{"formula": "BaPtSi3", "sg": "I4mm, tetragonal", "case": "neutral Pt vacancy, 25-atom simulation cell", "xc": "r2SCAN", "density of states within about 0.4 eV of the Fermi energy [states/eV per atom]": 0.309}